Task: estimate the r²SCAN result for Ca2InGa6 intermetallic in P-3m1.
Answer: field gradient Vzz (Ca) 0.33 ×10²¹ V/m², field gradient's asymmetry (Ca) 0.00, quadrupole coupling size (Ca) 0.326 MHz, highest NQR line (Ca) 0.070 MHz, field gradient Vzz (In) -2.73 ×10²¹ V/m² and field gradient's asymmetry (In) 0.00